Simulation summary

the cubic BP (110)/TiO₂ (101) [I4₁/amd] heterojunction was studied in r2SCAN+rVV10 with HSE06 band edges, where its valence-band edge of the film above that of the substrate equals 2.73 eV and its conduction-band edge of the film above that of the substrate equals 1.08 eV.